r2SCAN predicts that the (10-10) surface of VMoSi [P-62m] (11.5 Å film) has a surface energy of 2.6 J/m². r2SCAN+D3(BJ) gives a (11-20) slab of delafossite CuAlO2 [No. 166] (7.1-Å-thick slab) a surface energy of 1.8 J/m².